{"formula": "Sc4In2O9", "sg": "Cm", "xc": "AM05", "remark": "doubtful: it includes the strain energy of another functional's geometry", "mixing energy relative to In₂O₃ and Sc₂O₃ in the C2/m structure [meV per atom]": 25.42}